Computed values

* B1 magnesium oxide, Ti-N pair (Ti_Mg–N_O), ground-state configuration in each charge state: r2SCAN (remark: not checked against measurements) transition level above valence band (0/-1) 5.44 eV, pressure coefficient of the transition level's height above the valence band (0/-1) 24 meV/GPa, pressure coefficient of the transition level's depth below the conduction band (0/-1) 37 meV/GPa
* C (Fd-3m), interstitial O at the 30° Shockley partial, Burgers vector 1/6⟨112⟩, line along ⟨110⟩, glide plane (111), core structure: glide set, with its core atoms paired along the line, one defect per 10.1 Å of line: HSE06 on r2SCAN geometries (remark: the same calculation in r2SCAN missed its lab check in Si) binding energy to the dislocation (positive if they attract, charge 0) 4.98 eV
* Si (silicon) (No. 227), Si-site O at a perfect (undissociated) screw dislocation, Burgers vector 1/2⟨110⟩, line along ⟨110⟩, core structure: glide set, reconstructed with a double period, one defect per 15.4 Å of line: r2SCAN (remark: not checked against measurements) transition level above the bulk valence band (0/-1, in the bulk) 0.55 eV
* amorphous GaZnO_x (Ga/Zn = 1/5), Zn atom (bonded to 4 O; 4.00 Å from the defect) at an O vacancy holding two H (charge +2; as one H on metal and a hydroxyl; the missing O was bonded to 4 Zn; nearest metals Zn at 1.9 Å, Zn at 2.0 Å, Zn at 2.4 Å, Zn at 2.7 Å and Zn at 3.5 Å): r2SCAN (remark: such values missed their lab check; a learned potential made the glass) quadrupole coupling C_Q of ⁶⁷Zn -21.1 MHz, field-gradient asymmetry η 0.72
* α-cristobalite SiO2(101) with 4.9 single silanols per nm², reaction O-P(NMe2)2* + H2O → O-P(NMe2)(OH)* + HNMe2 (co-reactant's ligand exchange; following O-H* + P(NMe2)3 → O-P(NMe2)2* + HNMe2; the grafted P is bonded to one O of the surface), 1.63 nm² cell: transition-state theory on HSE06-D3(BJ)//r2SCAN+rVV10 with a ωB97M-V cluster correction (remark: r2SCAN+rVV10 missed its lab check on barriers; a higher saddle may lie on the way; a lower path may exist) log10 of the rate of crossing the barrier in s⁻¹ (from the gas at 1 Torr, per free site, 100 °C) -12.1, log10 of the rate of crossing the barrier in s⁻¹ (from the gas at 1 Torr, per free site, 200 °C) -8.8, log10 of the rate of crossing the barrier in s⁻¹ (from the gas at 1 Torr, per free site, 300 °C) -6.7, log10 of the rate of crossing the barrier in s⁻¹ (from the gas at 1 Torr, per free site, 400 °C) -5.2, log10 of the rate constant of crossing the barrier in s⁻¹ (from the adsorbed state, 100 °C) -10.8, log10 of the rate constant of crossing the barrier in s⁻¹ (from the adsorbed state, 200 °C) -5.6
* amorphous In-Ga oxide (In:Ga = 1:5), O atom (of a hydroxyl; neighbours Ga at 1.86 Å (which has 4 O), In at 2.11 Å (6 O); H at 0.986 Å; 0.99 Å from the defect) at interstitial H (charge -1; as a hydroxyl; nearest metals Ga at 2.2 Å, Ga at 2.4 Å, In at 2.7 Å, In at 3.0 Å and Ga at 3.2 Å): HSE06 on r2SCAN geometries (remark: such values missed their lab check; a learned potential made the glass; metals trap two of the electrons, and in HSE06 such forms are almost never as stable as charge +1; includes a lasting rearrangement of the glass) quadrupole coupling C_Q of ¹⁷O 5.92 MHz, field-gradient asymmetry η 0.49
* monoclinic zirconia (No. 14), Fe dopant on a Zr site (Fe_Zr), total spin moment of 4 μB in the 0 charge state and 5 μB in the -1 charge state: DD-r2SCAN (remark: the spin is unsure; the host also self-traps holes; such values missed their lab check) vertical emission energy if radiative (hole capture at charge -1) 0.12 eV, vertical photoionization energy (hole release from charge 0) 2.18 eV
* a-As2Se3, reaction Se-Se + H2 → Se-H + H-Se of one molecule with one Se-Se bond, at one 2.36 Å bond picked as typical, with the attacked Se bonded to 1 Se and 1 As, and the leaving Se to 1 Se and 1 As at an angle of 97° to the bond, in the product: r2SCAN+rVV10 (remark: a learned potential made the glass) Bader charge of the attacked Se -0.14 e, Bader charge of the leaving Se -0.07 e, Bader charge of the molecule's attacking H -0.04 e, Bader charge of the transferred H -0.07 e
* the gas-phase ion-pair formation e⁻ + YCl2(OSiMe3) → YCl2⁺ + OSiMe3⁻ + e⁻: CCSD(T)//ωB97X-D3(BJ) (remark: not checked against measurements) thermochemical threshold energy at 0 K 9.55 eV
* gas-phase dissociative ionization e⁻ + Y(NH2)(OEt)2 → Y(NH2)(OEt) + OEt⁺ (rearranged) + 2 e⁻: B2GP-PLYP-D3(BJ)//ωB97X-D3(BJ) (remark: not checked against measurements) thermochemical threshold energy at 0 K 11.11 eV
* single Ti-for-W substitution in a freestanding 2H-WS2 monolayer strained in plane to εxx = εyy = +2%: HSE06 (remark: a lower bound, as the guest's own compounds aren't counted; not checked against measurements) formation energy when neutral (W-rich, with Ti from hcp Ti) -0.62 eV, formation energy when neutral (S-rich, with Ti from hcp Ti) -3.32 eV
* Al(C2H5)3 adsorbed on Al-terminated RuAl(100) precovered with 2.5 Me-amd per nm², 1.61 nm² cell, Me-amd: N,N'-dimethylacetamidinate: rev-vdW-DF2 shortest bond from adsorbate Al to surface Al 2.60 Å, shortest bond from adsorbate Al to surface Ru 2.69 Å, shortest bond from adsorbate C to surface Al 2.26 Å, longest Al-C bond length within the adsorbate 2.18 Å, longest C-C bond length within the adsorbate 1.54 Å
* single F atom on free-standing nanoporous graphene (one hexagon of six C atoms removed, 6 pore-edge atoms substituted by N): r2SCAN+rVV10 (remark: r2SCAN+rVV10 missed the one such barrier measured) barrier to pass through the sheet from where it lands 0.84 eV, energy relative to the free atom (at the transition state for passing through) -0.73 eV, energy relative to ½ F2 (at the transition state for passing through) 0.11 eV, energy relative to an adatom on the pristine sheet (at the transition state for passing through) 0.79 eV
* β-gallium oxide (No. 12), Mg-C pair (Mg_Ga–C_O), charge +2, spin 1/2, on the O site with 3 Ga at a mean 1.91 Å and the Ga site with 6 O at a mean 2.00 Å, about C1 symmetry, nucleus: Ga with 4 O at 1.79 to 1.94 Å, 2.67 Å from the atom with the most spin: PBEsol on HSE06 geometries quadrupole coupling eQVzz/h of ⁶⁹Ga 36.7 MHz, net spin on the atom (in its Voronoi cell) 0.009 electrons
* corundum (alumina), Zr-C pair (Zr_Al–C_O), charge 0, spin 1/2, about C1 symmetry, nucleus: Al with 5 O at 1.83 to 2.07 Å and 1 C at 1.94 Å, 1.94 Å from the atom with the most spin: DD-PBE0 on HSE06 geometries (remark: the isotropic part lacks core polarization) isotropic ²⁷Al hyperfine coupling a -27.9 MHz, axial ²⁷Al hyperfine coupling b (A∥ = a + 2b) 2.39 MHz
* amorphous In-Ga-Zn oxide (In:Ga:Zn = 10:1:1), In atom (bonded to 5 O; 3.43 Å from the defect) at an O vacancy (charge +2; the missing O was bonded to 2 In and 1 Zn; nearest metals Zn at 1.7 Å, In at 2.5 Å, In at 2.6 Å, In at 3.4 Å and In at 3.5 Å): r2SCAN (remark: not checked against measurements; a learned potential made the glass; without the cell's charged background, about 0.2 eV higher per unit of positive charge; with the core hole its sign may differ) initial-state In 1s binding-energy shift (relative to its element's mean in the defect-free film) 0.26 eV, initial-state In 1s binding-energy shift (relative to the same atom without the defect) -0.39 eV
* the reaction cyclo[CH2CH2CH2CH2CH2]* → cyclo[CH2CH2CH2CH2CH]* + H* on Si/Ti-terminated Ti5Si3(0001): rev-vdW-DF2 (remark: this method missed its lab check; the program warned about an electronic state) activation barrier from the adsorbed reactant 0.23 eV, energy of the transition state relative to the gas-phase reactant -0.41 eV
* HCOOH(ads) → HCOO(ads) + H(ads) on Ru(0001) with 1.3 nm⁻² of preadsorbed 2,3-dimethylbutadiene, 1.59 nm² cell, dmbd: 2,3-dimethylbutadiene: rev-vdW-DF2 (remark: this method missed its lab check on clean surfaces' barriers; any barrier to entering the layer is left out) energy of the transition state relative to the gas-phase reactant -0.61 eV
* non-crystalline In–Ga–Zn oxide with [In]:[Ga]:[Zn] = 2:3:1, O atom (bonded to 3 Ga; 3.51 Å from the defect) at interstitial H (charge -1; as a hydroxyl; nearest metals Ga at 2.6 Å, Ga at 2.6 Å, Ga at 2.8 Å, Ga at 3.4 Å and Zn at 3.4 Å): LAK on r2SCAN geometries (remark: such values missed their lab check; a learned potential made the glass; it may ionize in a larger cell; metals trap two of the electrons, and in HSE06 such forms are almost never as stable as charge +1) quadrupole coupling C_Q of ¹⁷O 3.26 MHz
* zincite (zinc oxide), Pd dopant on a Zn site (Pd_Zn), charge -1, spin 1/2, about Cs symmetry, nucleus: Zn with 4 O at 1.97 to 1.98 Å, 5.05 Å from the atom with the most spin: r2SCAN on HSE06 geometries quadrupole coupling eQVzz/h of ⁶⁷Zn 1.34 MHz, net spin on the atom (in its Voronoi cell) 0.003 electrons
* Mo(110), with half a layer of O in threefold hollows (2×1), C atom (in C2H6N; bonded to 3 H and N; C-N 1.46 Å) of reacted Ta(NMe2)5 (split into C8H24N4Ta (on Mo and O) and C2H6N (on Mo)), coverage 0.89 per nm²: RPBE ΔSCF on r2SCAN+rVV10 geometries (remark: not checked against measurements; other products may be lower) core-level C 1s binding-energy shift (relative to C bonded to 3 H and N in gaseous Ta(NMe2)5, after adding the adsorbate-free surface's work function) -0.42 eV
* Br-modified a-HfO2 (O → 2 Br, 0.8 per nm²), initially bare, recoil ejection of HfBr from the surface, outward-normal kick to the whole HfBr group incl. shared ligands, 5 Hf-O and 1 Br-Hf bonds to the surface, Hf 1.65 Å below the highest atom, 1.19 nm² cell, 0 K, one trajectory, 20.77 eV recoil, departing fragment = kicked atoms plus ligands that stayed on them, minus any that broke away: r2SCAN molecular dynamics (remark: a learned potential made the glass) rise of the departing fragment (at 119.21 fs) 3.53 Å, rise of the departing fragment (at 145.34 fs) 4.02 Å, rise of the departing fragment (at 172.34 fs) 4.52 Å, rise of the departing fragment (at 205.34 fs) 5.00 Å, rise of the departing fragment (at 249.28 fs) 5.51 Å, rise of the departing fragment (at 291.28 fs) 6.03 Å
* vapor-phase ligand metathesis of Ga(CH3)3 with GeH4 giving GaH(CH3)2 and GeH3CH3: ωB97M-V//ωB97X-D3(BJ) (remark: not checked against measurements) activation enthalpy at 298 K (from separated reactants, singlet path) 134.5 kJ/mol
* Rh (rhodium) (No. 225), triangular Rh islands of 15 atoms on the (111) surface, unreconstructed, monolayer-high, unfaulted stacking, 6×6 supercell, one with A-type edges (square microfacets) and the other with B-type edges (triangular microfacets): RPBE on rescaled PBEsol geometries (remark: not checked against measurements; includes the corners and the periodic images) energy of the A-step island minus the B-step island's 639 meV, energy of the A-step island minus the B-step island's (per atomic spacing of perimeter) 38.9 meV
* surface reaction of adsorbed ZrCl2 with adsorbed H, giving adsorbed ZrCl and HCl, on the Al-terminated (110) face of D0₂₃-type ZrAl3: optB88-vdW//rev-vdW-DF2 (remark: the same calculation in rev-vdW-DF2 missed its lab check; a lower minimum lies just before the saddle) activation barrier from the separately adsorbed reactants 1.99 eV
* BSG dielectric containing four boron atoms per 15 silicon atoms (represented by Si30B8O72), reaction B-O + HCl → B-Cl + H-O of one molecule with one B-O bond, for one 1.36 Å bond taken as typical, with O (linking 1 B and 1 Si at 149°) displaced from the attacked B (3-fold coordinated by O): r2SCAN+rVV10 (remark: barely checked against measurements; the glass is a bond-switching model; probably about 0.2 eV too low, to judge by coupled cluster on molecules; the attacked bond doesn't fully break) transition-state energy (relative to the free gas and the empty glass) 0.82 eV, activation barrier (from the molecule's lowest state beside the bond) 1.10 eV
* Si-Br cleavage reaction between the HF2⁻ anion and halogen-etched silicon in aqueous media (cluster model: Si(SiH3)3-Br), no explicit water beyond the model, etchant concentration 1 mol·L⁻¹, associative mechanism: ωB97M-V/C-PCM//B3LYP-D4 (remark: this method missed its lab check; with so few waters the separated reactants lie too high, so the etchant seems too reactive) Gibbs energy of the intermediate relative to the separated reactants (adduct, 25 °C) -41.8 kJ/mol, Gibbs energy of the product complex relative to the separated reactants (25 °C) -50.5 kJ/mol
* amorphous InZnO_x (In/Zn = 1/2), Zn atom (bonded to 4 O at 1.92 to 2.12 Å), no defects, quench #4: r2SCAN with semicore states (remark: such values missed their lab check; a learned potential made the glass) quadrupole coupling C_Q of ⁶⁷Zn -24.7 MHz
* a shorted capacitor of polar (Pca21) ZrO2 (001) between W(110) electrodes, 8 cation planes thick, bcc W strained to fit the film, abrupt single-domain model, polarization counted from cubic fluorite, with 1/2 F added for each outermost cation at its top interface, polarized away from the top interface: PBEsol with a finer k-mesh on r2SCAN+rVV10 geometries (remark: not checked against measurements; includes any change in the interface's reconstruction) energy change from the stoichiometric interface (relative to F2 at 0 K, uncorrected) -3.64 eV per F added
* otherwise clean GaP(110), reaction H* + H* → H2(g) (recombinative desorption) at two top atoms that face each other across a trough (Ga-H and P-H), in-plane supercell area of 1.25 nm²: HSE06-D3(BJ)//r2SCAN+rVV10 (remark: not checked against measurements) reaction energy (to the separated products) 0.14 eV
* regular gallium–oxygen bond near the interface of Al2O3 on GaN(0001), 0.1 Å into the amorphous Al2O3 from interface 1, the Ga face, (0001), of GaN against Al2O3, total charge 0, reaction: among the atoms of Ga-O + HF, a step that breaks Ga-O, Al-F, O-H and Al-F and forms Ga-F, O-H, O-Al and O-Al: HISS (remark: one path at one site in one model; a more direct path may be much lower; not checked against measurements) energy of the transition state relative to the neutral site alone and HF in the gas 1.14 eV
* wurtzite AlN (P63mc), Si on Al's site next to Y on Al's site, charge -1, atom: Si with 4 N at 1.80 to 2.26 Å and 1 Al at 2.57 Å, part of the defect: r2SCAN Bader charge of Si (ground state) 1.78 e